First-principles data

With PBEsol, we obtain for CsY2CAs (P4mm) (remark: without LO-TO splitting) a highest-frequency Γ mode without LO–TO splitting of 347 cm^-1. With PBE, we obtain for antifluorite Na2Se (Fm-3m) (+2% uniaxial strain along [001], other dimensions held) (remark: without LO-TO splitting) a highest-frequency Γ mode without LO–TO splitting of 176 cm^-1.